Simulation summary

| crystal | symmetry | case | method | remark | result |
|---|---|---|---|---|---|
| (101) surface of α-cristobalite SiO₂ with a single-silanol density of 4.9 nm⁻² | - | etch step (*NH)SiF3 + HF(g) → *NH2 + SiF4(g) (HF breaking the last Si-N back bond), simulation box with 1.63 nm² in-plane area | HSE06-D3(BJ)//r2SCAN+rVV10 | the reference surface relaxed to a lower form | calculated initial thin-slab band gap including surface states 7.24 eV; slab valence band maximum (VBM) including surface states, relative to vacuum, before reaction -8.71 eV; slab LUMO energy vs. vacuum before the reaction step -1.46 eV; calculated thin-slab band gap including surface states after the reaction step and removal of any gaseous product 6.18 eV; highest occupied eigenvalue of the reacted slab, referenced to the vacuum level, with no gas-phase products present -7.52 eV; lowest unoccupied eigenvalue of the reacted slab, referenced to the vacuum level, with no gas-phase products present -1.34 eV |
| bare GaAs(110) | - | surface Ga atom (bonded to 2 As, and to O of the adsorbate; 0.6 Å below the adsorbate-free surface's top heavy atom) beside adsorbed atomic O, coverage 0.74 per nm² | r2SCAN ΔSCF on r2SCAN+rVV10 geometries | its lab check passed, but had no case like this; a bond of the surface opens | ΔE_B(Ga 2p3/2) relative to the substrate line 0.31 eV; Ga 2p3/2 XPS shift due to initial-state effects, measured from the substrate's own peak -0.12 eV; final-state component of the Ga 2p3/2 CLS (referenced to the substrate line) 0.43 eV |
| Zn2SnO4 (P4122) with Al on 3.12% of the Zn sites (7.7×10²⁰ cm⁻³) | - | periodic array of neutral dopants, site beside 6 O, at the undoped r2SCAN lattice, no spin-orbit coupling | LAK on r2SCAN geometries | the same calculation in HSE06 missed its lab check | BM shift (undoped host, RBA, same electron density n) 0.942 eV; rigid-band electron optical effective mass of the undoped host at equal carrier density 0.400 m_e; rigid-band unscreened plasma energy of the pristine host at equal electron density 1.63 eV |
| cubic TiSrO₃ | - | rhenium substitutional on titanium (ReTi) | r2SCAN with HSE06 band edges | a charge may not be stable | ZPL position for hole capture by a center of charge +2 2.08 eV; lattice relaxation energy for hole capture by the +2 charge state 0.82 eV; ⟨ħω⟩ (h⁺ capture, initial q = +2) 84 meV; lower bound to the Huang-Rhys S factor for hole capture at a centre in charge state +2 9.7; classical hole capture barrier (q = +2) 0.48 eV; free-to-bound emission linewidth at room temperature (hole capture in charge state +2) 0.64 eV |
| Si0.5Ge0.5(100)-(2×1), with one H on each dimer atom | - | band of the symmetric Hf-N stretch of N bonded to two C and Hf (mixed with the rock of CH3 bonded to N; symmetric N-C stretch of CH3 bonded to N; one mode per cell) at the reacting site after the step Si-H* + Hf(NMe2)4 → Si-Hf(NMe2)3* + HNMe2, 1.2 nm² cell | PBEsol | one random arrangement of the alloy; the product may have lower forms | vibrational frequency in the harmonic approximation 521 cm^-1 |
| Si–N bond cleavage in Si(NHSiH₃)₂(NH₂)-NHSiH₃ (a silicon nitride cluster model) by HF₂⁻ with NH₄⁺ in aqueous solution | - | 1 M pre-complexed etchant, +3 explicit H2O, associative route | PBE0-D3(BJ)/SMD//B3LYP-D4 | this method missed its lab check | Gibbs free energy of the reactant complex relative to the separated reactants at 25 °C -6.4 kJ/mol; Gibbs free energy of the first transition state (Si-F bond formation) relative to the separated reactants at 25 °C 31.0 kJ/mol; free-energy difference at 25 °C (first intermediate, an adduct, minus separated reactants) -31.4 kJ/mol; ΔG of TS2 vs. separated reactants (H transfer, 25 °C) -0.5 kJ/mol; relative Gibbs energy of the adduct INT2 (25 °C, separated reactants as zero) 2.2 kJ/mol; Gibbs energy ΔG of transition state 3 (hydrogen transfer step) with respect to infinitely separated reactants at 25 °C 8.6 kJ/mol |
| amorphous indium zinc oxide with an atomic In:Zn ratio of 1:5 | - | Zn atom (neighbours O at 1.85, 1.97, 2.05 and 2.29 Å; nearest metal Zn at 2.67 Å; 2.03 Å from the defect) at an O vacancy (charge +2; the missing O was bonded to 4 Zn; nearest metals Zn at 1.9 Å, Zn at 2.0 Å, Zn at 2.1 Å, Zn at 2.9 Å and Zn at 3.3 Å) | r²SCAN | such values missed their lab check; a learned potential made the glass; the sign means little, as η is near 1 | QCC C_Q for Zn-67 38.9 MHz; EFG asymmetry parameter η 0.96 |
| hydrogen-passivated Ge(100)-2×1 surface with one hydrogen atom on each dimer atom | - | etch step (*Ge)GeI3 → *GeI + GeI2(g) (GeI2 leaving; once the site has reacted with 2 HI), simulation box with 1.28 nm² in-plane area | HSE06-D3(BJ)//r2SCAN+rVV10 with a ωB97M-V cluster correction | r2SCAN+rVV10 missed its lab check on barriers | activation energy E_a 0.60 eV; overall barrier height (greatest energy of any state above any preceding one, desorption steps included) 1.08 eV |
| SiHI₂–H bond-breaking step SiH₂I₂* → SiHI₂* + H* on Si-terminated CoSi₂(111) with 0.7 iPr-dad nm⁻² preadsorbed | - | 1.49 nm² cell, iPr-dad: 1,4-diisopropyl-1,4-diazabutadiene | r2SCAN+rVV10//rev-vdW-DF2 | the same calculation in rev-vdW-DF2 missed its lab check on clean surfaces' barriers; the saddle is mainly another motion than the bond's breaking | barrier height from the adsorbed reactant to the transition state 0.27 eV; reverse reaction barrier with respect to separately adsorbed products 1.88 eV; transition-state level on the energy profile, with the gas-phase reactant as zero -0.38 eV |
| In:HfO₂ in the antipolar Pbca phase, 6.25 cation% In, with compensating V_O on 1.56% of O sites | - | film constrained in plane to the (001) net of the polar phase, biaxially strained by -2%, own lowest-energy orientation, alloy modeled by one Hf₃₀In₂O₆₃ SQS | LDA | not checked against measurements | energy difference from the polar Pca2_1 film, E − E_film(Pca2_1) -42.6 meV per formula unit |
| ordered Hf₀.₅Zr₀.₅O₂ | Pc, no. 7 | aluminum–hydrogen defect pair (Al_Zr–Hᵢ), μ_tot(q = 0) = 0 μB, μ_tot(q = -1) = 1 μB | r²SCAN | one charge is never the lowest (negative U); one charge would lose its carrier to a band; this method missed its lab check | ε(0/-) − E_v 4.53 eV; E_c − ε(0/-) -0.06 eV |
| silicon monovacancy near the interface of Al₂O₃ with the (001) face of silicon | - | 1.8 Å into the Si from interface 2, the lower (001) face of Si against Al2O3, at a site bonded to 4 Si | r²SCAN | one site in one model; a metastable level in HSE06; includes a wider rearrangement of the stack; not converged with the cell's size; the same calculation in HSE06 missed its lab check | thermodynamic charge-state transition energy (+2/+1) from the top of the silicon valence band 0.20 eV |
| the aqueous cleavage of the Si-Ge bond of SiH2(GeH3)-GeH3 (a cluster model of SiGe) by F⁻ | - | no further explicit waters, etchant at 1 mol/L, associative path | r2SCAN-D4/SMD//B3LYP-D4 | this method missed its lab check; with so few waters the separated reactants lie too high, so the etchant seems too reactive | Gibbs free energy of the reactant complex relative to the separated reactants at 25 °C 14.7 kJ/mol; Gibbs free energy change for forming the intermediate adduct from the separated reactants at 25 °C -41.2 kJ/mol; ΔG of the product complex vs. separated reactants (25 °C) -18.8 kJ/mol |
| Ca-Ti co-doped wurtzite AlN with 8.33% Ca and 8.33% Ti on the cation sites | - | Al₄₀Ca₄Ti₄N₄₈ SQS (one configuration), (0001) film strained biaxially by +2%, homogeneous +P to -P or reverse switching through the layered hexagonal structure | LDA | the same calculation in r2SCAN+rVV10 missed its lab check; real films switch at far lower fields | intrinsic E_c from the steepest slope of the path (forward) 20.3 MV/cm; intrinsic coercive field from the maximum slope of the switching path, backward 18.9 MV/cm |
| reaction Ni(Me-amd)* → Ni* + Me-amd* on Si-terminated NiSi2(111) precovered with 5.2 Cl per nm² | - | 1.15 nm² cell, Me-amd: N,N'-dimethylacetamidinate | RPBE//rev-vdW-DF2 | this method puts whole depositions too far uphill | ΔE of reaction with adsorbates at infinite separation -0.05 eV |
| Ti₂CN | I4₁/amd, no. 141 | osmium interstitial (Osᵢ), alloy with ordered site occupancies | PBEsol on r2SCAN geometries | not checked against measurements | solution energy of Os relative to bulk Os 10.06 eV |
| amorphous gallium zinc oxide with an atomic Ga:Zn ratio of 2:1 | - | Ga atom (bonded to 4 O; 2.90 Å from the defect) at interstitial H (charge +1; as a hydroxyl; nearest metals Ga at 2.4 Å, Ga at 2.4 Å, Ga at 2.6 Å, Ga at 2.9 Å and Ga at 2.9 Å) | HSE06 on r2SCAN geometries | such values missed their lab check; a learned potential made the glass; includes a lasting rearrangement of the glass | C_Q(⁷¹Ga) 20.8 MHz |
| InAs (F-43m) with Ti replacing 3.12% of the In atoms (5.6×10²⁰ cm⁻³) | - | periodic neutral doping, host r2SCAN-rVV10 lattice, site symmetry -42m, without spin-orbit coupling | TASK on r2SCAN geometries | not checked against measurements; another form is close in energy, and other methods may prefer it | band centre of the majority-spin Ti d states in the conduction band above the VBM 1.76 eV; lower band edge of the majority-channel Ti d resonance in the conduction band with respect to the VBM 1.24 eV; top of the titanium d level, majority spin, in the conduction band, above the valence band edge 2.52 eV; majority-channel occupation of the conduction-band Ti d level 0.0 %; localization on Ti of the majority-spin Ti d level in the CB 61 % |
| adsorbed HCOOH → adsorbed COOH + adsorbed H on Ir(111) bearing 2.5 Me-amd ligands per nm² | - | 1.61 nm² cell, Me-amd: N,N'-dimethylacetamidinate | optB88-vdW//rev-vdW-DF2 | the same calculation in rev-vdW-DF2 missed its lab check on clean surfaces' barriers; it binds differently on the clean surface; the clean surface's cell may differ in width | ΔE_a,app (covered − clean), with gas-phase reference states -0.14 eV |
| reaction Ti(N(CH3)2)3(Cp)* → Ti(CH3NCH2)(N(CH3)2)2(Cp)* + H* on Si-terminated C49-TiSi2(021) (axes a < c < b) | - | - | RPBE//rev-vdW-DF2 | this method puts whole depositions too far uphill | ΔE of reaction with adsorbates at infinite separation 0.13 eV |
| wurtzite AlN | - | carbon–germanium defect pair (CN–GeAl), charge +1, spin 1/2, about Cs symmetry, nucleus: N with 4 Al at 1.86 to 1.91 Å, 3.15 Å from the atom with the most spin, mean of 2 alike | HSE06 | - | isotropic part of the nitrogen-14 hyperfine tensor 2.07 MHz; nitrogen-14 anisotropic hyperfine parameter (A∥ − a)/2 1.57 MHz; atomic spin population (Voronoi partitioning) 0.026 electrons; atomic s spin population ρ_s (PAW sphere) 0.001 electrons; p-orbital spin population in the atom's PAW sphere 0.019 electrons |
| pristine W(110) | - | O atom (bonded to C, and to W of the surface) of intact adsorbed RuCpEt(CO)2, adsorbed at an areal density of 0.88/nm² | r2SCAN ΔSCF on r2SCAN+rVV10 geometries | its lab check passed, but had no case like this | BE(O 1s) relative to the Fermi edge with single-line experimental calibration 530.87 eV |
| polar orthorhombic (Pca21) HfO2 with Y on 6.25% of the cation sites and V on 6.25% of the cation sites | - | stress-free, one quasi-random Hf28Y2V2O64 cell, lowest unconstrained path found for polarization reversal in 32 formula units | PBEsol | not checked against measurements; the saddle is unconfirmed | switching barrier E_b 16.8 meV per formula unit |
| 6-atom Re cluster on β-Si₃N₄(101̄0) with 4.5 NH₂ and 4.5 NH per nm² | - | most stable cluster geometry obtained, surface reaction not included | HSE06+D3(BJ)//r2SCAN+rVV10 | the same calculation in r2SCAN+rVV10 missed its lab check; may include a change of the surface itself; rests on an intact structure that is metastable against reacting with the surface | energy to split into supported clusters of 4 and 2 atoms 7.02 eV |
| alpha-quartz GeO2 | P3121 | Y on Ge's site, net spin 2 μB at charge +1 and 1 μB at charge 0 | HISS | it has rearranged away from the named sites; the same atoms are lower as another defect; the spin is unsure; a real capture probably passes through an excited state; one vibration describes it poorly; such barriers missed their lab check, and real ones can be far lower | Marcus barrier height for electron trapping at the defect with charge +1 1.51 eV; hole capture barrier from Marcus theory (initial charge state 0) 0.00 eV |
| the gas-phase ligand exchange InH2Cl + SiH4 → InH3 + SiH3Cl | - | - | transition-state theory with Eckart tunneling on PBE0-D3(BJ)//ωB97X-D3(BJ) | not checked against measurements | log₁₀ of the second-order rate constant (cm³ molecule⁻¹ s⁻¹) in the infinite-pressure limit at 100 °C -22.7; log₁₀ of the second-order rate constant (cm³ molecule⁻¹ s⁻¹) in the infinite-pressure limit at 200 °C -20.5; log₁₀ of the second-order rate constant (cm³ molecule⁻¹ s⁻¹) in the infinite-pressure limit at 300 °C -19.1; log₁₀ of the second-order rate constant (cm³ molecule⁻¹ s⁻¹) in the infinite-pressure limit at 400 °C -18.1 |
| 3C-GaP | - | platinum substitutional on gallium (PtGa), charge -2, spin 1/2, about Cs symmetry, nucleus: Pt with 4 P at 2.32 to 2.33 Å, part of the defect and with the most spin | PBEsol on HSE06 geometries | transition-metal guests' couplings missed their lab check; much of the isotropic part may be the PAW potential's error; the orbital term is left out, and may be large | isotropic hyperfine interaction a_iso with platinum-195 -36.7 MHz |
| the reaction Al(Me-amd)Cl2* → AlCl2* + Me-amd* on Al/Ru-terminated RuAl(110) | - | Me-amd: N,N'-dimethylacetamidinate | harmonic transition-state theory on r2SCAN+rVV10//rev-vdW-DF2 | the same calculation in rev-vdW-DF2 missed its lab check on barriers; the slab's lower magnetic state isn't used | decadic logarithm of the forward rate coefficient in s⁻¹ at 200 °C 10.9; decadic logarithm of the forward rate coefficient in s⁻¹ at 300 °C 11.0; decadic logarithm of the forward rate coefficient in s⁻¹ at 400 °C 11.1; log₁₀(k_−1/s⁻¹), reverse step, per site with θ = 1 for each reacting adsorbate, T = 300 °C 12.4; log₁₀ of the surface reaction probability per collision from the gas phase at 300 °C 0.0 |
| gaseous Ag2(C10H19N2)2 (C10H19N2 has SMILES CC(C)(C)N=C1CCC(C)(C)[N-]1) | - | from the crystal with space group P21/c, 2 formula units per primitive cell | rev-vdW-DF2 | - | lowest harmonic vibrational frequency 10 cm^-1 |
| monoclinic Ga₂O₃ | - | iron–lithium defect pair (FeGa–LiGa), charge -2, spin 5/2, on the Ga site with 6 O at a mean 2.00 Å and the Ga site with 6 O at a mean 2.00 Å, about C1 symmetry, nucleus: O with 1 Ga at 1.79 Å, 1 Fe at 1.86 Å and 1 Li at 2.06 Å, 1.86 Å from the atom with the most spin | HSE06 | - | ¹⁷O isotropic hyperfine coupling constant -15.4 MHz; anisotropic part b of the ¹⁷O hyperfine interaction (A∥ = a_iso + 2b) -2.16 MHz; nuclear quadrupole coupling constant of ¹⁷O -4.13 MHz; EFG asymmetry parameter η 0.37; atomic spin population (Voronoi partitioning) 0.224 electrons; atomic s spin population ρ_s (PAW sphere) 0.010 electrons |
| Cu | Fm3̄m, no. 225 | Au solute atom at the (111) surface, unreconstructed (557) slab with close-packed, square-faceted steps and 12.4 Å terraces, Au embedded in the outermost layer on step-foot Cu sites at 7.6 Å intervals along the step | PBEsol | converged only to about 0.04 eV | WF shift vs. the pristine surface 0.05 eV |
| an extra S atom in amorphous Ti35Al15N50 | - | in one cell, at the most stable site, with nearby atoms Ti 2.32, Ti 2.43, Ti 2.52, Ti 2.55 Å away, without zero-point energy | RPBE on rescaled r2SCAN geometries | not checked against measurements; the glass itself settled at a site, which makes this unsure; a site's energy may be too low, if the glass itself settled; a most stable site has a host atom moved to another place, and a lower one may have been missed; a learned potential made the glass | solution energy E_sol at the lowest-energy site (per atom, referenced to triplet S₂ gas) -2.46 eV |